Compound & Symmetry & Case & Method & Remark & Result \\
\hline
La$_2$Rh$_3$AuSb$_4$ & P$\bar{4}$m2 & neutral rhodium antisite on the antimony site (site 3 of 3), 30-atom host supercell & r2SCAN+SOC & - & N(E) within ~0.4 eV of E$_F$ 0.564 states/eV per atom \\
α-Ga2O3 & R-3c & (11-20) surface, 10.0 Å film & OFR2 & doubtful: it includes the strain energy of another functional's geometry & surface energy σ 1.62 J m⁻² \\
SrPdAgSi$_2$ & I$\bar{4}$m2 & - & r2SCAN & - & formation enthalpy -0.51 eV/atom \\
La5Pb3S & P63/mcm & Bi substituting for Pb, 1 in 12 & PBEsol & - & N(E) within ~0.4 eV of E$_F$ 0.775 states/eV per atom \\
Ir5Rh2Co7 & P3m1 & Pt substituting for Co (site 6 of 7), 14.3% Pt & LDA & - & N(E) within ~0.4 eV of E$_F$ 2.004 states/eV per atom; largest single-site spin moment (m$_{max}$) 0.002 μ_B; spin polarization near E$_F$ -6.95 % \\
Ru2IrSi3 & P4/mmm & neutral Ir vacancy, 24-atom cell, from the pure elements & r2SCAN & - & defect formation enthalpy ΔH$_f$ 0.24 eV \\
CrCo2Ga & P4/mmm & neutral H interstitial, 32-atom cell & HSE06 & - & N(E) within ~0.4 eV of E$_F$ 0.431 states/eV per atom \\
GaAlBi2 & R3m & (11-20) surface, 9.0 Å film & N12 & - & E$_{vac}$ − E$_{VBM}$ 3.84 eV \\